Computed values

crystal, symmetry, case, theory, remark, result
rhombohedral lithium tantalate (LiTaO3), "R3c, no. 161", "F interstitial migration, rhombohedral, 1- charge state", r2SCAN, -, migration energy (E_m) for three-dimensional transport 0.58 eV
wurtzite InN, P63mc, "In migration by the interstitial mechanism, charge: 3, path: the easiest", r²SCAN on a learned potential's paths, -, barrier height for migration 0.85 eV
ZrO2, -, "Ga migration by the interstitial mechanism, monoclinic, charge +3", RPA+ on r²SCAN's orbitals, this method missed its lab check, hopping barrier within the (1 0 0) plane 2.45 eV
zinc sulfide (ZnS), -, "Ti interstitial migration, zinc-blende, 1+ charge state, unpaired electrons: 3", RPA+ on HSE06's orbitals, "If the spin changes on the way, to 1 unpaired electrons, the barrier in r2SCAN could be as low as 1.22 eV; If the spin changes on the way, to 1 unpaired electrons, the barrier in HSE06 could be as low as 1.34 eV; this method missed its lab check", migration energy barrier for 3D percolation 1.53 eV